First-principles data

Calculations on a Si vacancy near the interface of SiO2 on Si(110) (2.9 Å into the Si from interface 1, at a site bonded to 4 Si) with DFT (r2SCAN) (remark: one site in one model; one charge is only metastable; a nearby site is lower; a lower state of another sort isn't counted; the same calculation in HSE06 missed its lab check) yield a transition level above valence band of Si (+1/0) of -0.16 eV and a transition level above valence band of Si (-1/-2) of 0.80 eV.
Calculations on the unimolecular decomposition of SiHClI2(g) to SiHClI(g) and I(g) with PBE0-D3(BJ)//ωB97X-D3(BJ) (remark: not checked against measurements) yield a bond dissociation energy at 0 K of 3.02 eV.
Calculations on an O atom (bonded to 4 In; to 3 In without the defect; 3.14 Å from the defect) at interstitial H (charge -1; as H on metal; nearest metals In at 1.9 Å, In at 2.1 Å, Ga at 2.2 Å, Zn at 3.0 Å and Zn at 3.1 Å) in amorphous InGaZnO_x (In/Ga/Zn molar ratio 5/1/3) with DFT (r2SCAN) (remark: such values missed their lab check; a learned potential made the glass; usually not the lowest form at this charge) yield a quadrupole coupling C_Q of ¹⁷O of 2.61 MHz and a field-gradient asymmetry η of 0.10.
With transition-state theory on rev-vdW-DF2//r2SCAN+rVV10, we obtain for the reaction O-[C4H12NSi]* + Hf(MeCp)2Me(OMe) → O-Hf(MeCp)2(OMe)* + [C4H12NSi]Me (Hf(MeCp)2Me(OMe) = methoxo(methyl)bis(methylcyclopentadienyl)hafnium) at a full inhibitor layer of bis(dimethylamino)dimethylsilane (bound by SiMe2(NMe2)2 + H* → SiC4H12N* + C2H7N; 2.1 per nm²) on amorphous SiO2 with 4.1 OH per nm² (1.45 nm² cell, gas at 10 Pa) (remark: not checked against measurements; a higher saddle may lie on the way; an unconfirmed saddle; one patch of a glass that a learned potential made; the slab has a lower form; with estimated vibrations) a log10 of the net rate per site in s⁻¹, ignoring competing reactions (150 °C) of -26.9, a log10 of the net rate per site in s⁻¹, ignoring competing reactions (250 °C) of -22.2 and a log10 of the net rate per site in s⁻¹, ignoring competing reactions (350 °C) of -19.0.
With DFT (r2SCAN), we obtain for a Ga atom (bonded to 5 O; 3.80 Å from the defect) at an O vacancy holding two H (charge 0; as two H on metals; the missing O was bonded to 1 In, 1 Ga and 2 Zn; nearest metals Ga at 1.9 Å, Zn at 2.2 Å, In at 2.4 Å, Zn at 2.5 Å and Ga at 3.5 Å) in a-InGaZnO4 obtained at a quenching rate of 3 K ps⁻¹ (remark: such values missed their lab check; a learned potential made the glass) a quadrupole coupling C_Q of ⁷¹Ga of -17.5 MHz and a field-gradient asymmetry η of 0.43.
With DFT-PBEsol, we obtain for the Ti adatom on Al/Ti-terminated D022 Al3Ti(112) (ideal cut) (remark: the same calculation in r2SCAN missed its lab check on pure metals' adatoms; its lowest form is Ti on Al's site plus Al adatom; a lower path may exist; uses lower magnetic states in which it wasn't relaxed; this ideal face wouldn't be stable in equilibrium) a migration barrier (along [11-1]) of 1.13 eV, an activation energy of diffusion, formation plus migration (along [11-1], stoichiometric crystal at 300 °C) of 3.21 eV and a migration barrier counted from the lowest metastable state on its path (along [11-1]) of 0.69 eV.
Calculations on the decomposition of surface-bound CH3CHO to surface-bound CH2CHO and hydrogen adatom on Ru(0001) with optB88-vdW//rev-vdW-DF2 (remark: not checked against measurements) yield a reaction energy (each species adsorbed separately) of -0.36 eV.
With HSE06-D3(BJ)//r2SCAN+rVV10, we obtain for the reaction SiH3Cl(g) → SiH2Cl* + H* (dissociative adsorption) at two neighbouring atoms of a step's edge (bare Si and bare Si) on H-covered Si(001)-(2×1) with unrebonded SB step edges, apart from the reacting sites (4.73 nm² cell) (remark: r2SCAN+rVV10 missed its lab check on barriers; a spin crossing wasn't calculated; its electronic state is in doubt) an activation barrier (from the adsorbed state) of 0.16 eV, a transition-state energy (relative to the separated reactants) of -0.28 eV, a reverse barrier of 2.30 eV and an overall barrier (largest rise from any state to a later one) of 0.16 eV.
With hybrid DFT (HSE06), we obtain for Mg incorporated on the W sublattice in 2H-WSe2 a transition level above valence band (0/-1) of 0.31 eV, a transition level below conduction band (0/-1) of 1.20 eV, a transition level above valence band (-1/-2) of 1.12 eV and a transition level below conduction band (-1/-2) of 0.39 eV.
Calculations on migration of the Ru interstitial in rutile GeO2 (path: the lowest for long-range travel along one line, charge +2) with hybrid DFT (HSE06) (remark: not checked against measurements) yield a migration barrier of 2.76 eV.
With PBE0-D3(BJ)//ωB97X-D3(BJ), we obtain for the gas-phase dissociative electron attachment e⁻ + Ge(OEt)2 → Ge(OEt)⁻ + OEt (remark: not checked against measurements; a structure keeps a stray imaginary mode) a thermochemical threshold energy at 0 K of 2.99 eV.
Calculations on benzene adsorbed on bare α-MoO3(010) (coverage 0.77 per nm², intact) with HSE06-D3//r2SCAN+rVV10 yield an adsorption energy (negative if bound) of -0.36 eV.
Calculations on the decomposition of surface-bound SiHF3 to surface-bound SiHF2 and fluorine adatom on W(110) with optB88-vdW//rev-vdW-DF2 (remark: not checked against measurements) yield a reaction energy (each species adsorbed separately) of -1.09 eV.
Calculations on the clean Cu(111) surface after uptake of 18.2 S atoms/nm² (0.66 nm² cell) with r2SCAN+rVV10 (remark: a rebuilt layer, which a real surface needn't reach; from a provisional projection) yield a mean ICOHP of the intact back bonds to Cu before the modification (lifted surface Cu bonded to 3 S of the added atoms) of -0.90 eV and a mean ICOHP of the intact back bonds to Cu after the modification (lifted surface Cu bonded to 3 S of the added atoms) of -0.44 eV.
Calculations on adsorbed WF6 on a bare monoclinic HfO2 (-111) surface (coverage 0.76 per nm², intact) with ωB97M-V//r2SCAN+rVV10 (remark: not checked against measurements; at best metastable, as a reacted form is lower in r2SCAN+rVV10) yield an adsorption energy (negative if bound) of -2.78 eV.
Calculations on Ga interstitial in a-SiO2 (charge +1, mean over cells) with DD-PBE0 on r2SCAN geometries (remark: the same calculation in r2SCAN missed its lab check; a learned potential made the glass) yield a barrier to migrate 10 Å from its lowest site of 0.56 eV.